ωB97M-V//r2SCAN+rVV10 run on amorphous HfO2 with 6.7 OH per nm², reaction Hf(NMe2)4 → HfC8H24N4(H)* (in which the surface's O-H bond parts, with what it took from the surface in brackets; Hf(NMe2)4 = tetrakis(dimethylamido)hafnium) at a full inhibitor layer of pivalic acid (bound by tBuCOOH + OH* → C5H9O2* + H2O; 3.3 per nm²), less one molecule per cell,, 1.19 nm² cell (remark: not checked against measurements; an unconfirmed saddle; one patch of a glass that a learned potential made) finished: ETS − E(separated reactants) = -0.31 eV, activation barrier from the adsorbed state = 0.87 eV, TS energy on the inhibited surface relative to that on the uninhibited surface, each at its best site = 2.33 eV
r2SCAN+rVV10 run on F-doped silicon oxide (SiOF) with 7 at.% F (amorphous Si₃₆F₈O₆₈ model), reaction Si-F + HF → Si-F + HF of one molecule with one Si-F bond, at one 1.58 Å bond picked for a low transition state, with the attacked Si bonded to F at 1.58, O at 1.60, O at 1.61 and O at 1.61 Å, and the leaving F to Si at 1.58 Å, the 1st of 2 such (remark: barely checked against measurements; the glass is a bond-switching model; probably about 0.2 eV too low, to judge by coupled cluster on molecules) finished: ΔE‡ (relative to the separated gas molecule and glass) = 0.95 eV, activation energy relative to the molecule's lowest-energy state next to the bond = 1.43 eV